DFT results

* intermetallic MgNi2 [Fd-3m]: EAM (force field) shear modulus (Hill average) 47.11 GPa, Young's modulus (Hill average) 125.8 GPa, elastic constant C11 180.2 GPa, elastic constant C12 100.6 GPa, elastic constant C44 52.75 GPa, Poisson's ratio (Hill average) 0.335
* intermetallic VMnPt4Al2 [P4mm]: PET-OMat-S (machine-learned potential) shear modulus (Hill average) 74.16 GPa, Young's modulus (Hill average) 196.0 GPa, elastic constant C11 251.8 GPa, elastic constant C12 159.8 GPa, elastic constant C13 134.5 GPa, elastic constant C33 285.4 GPa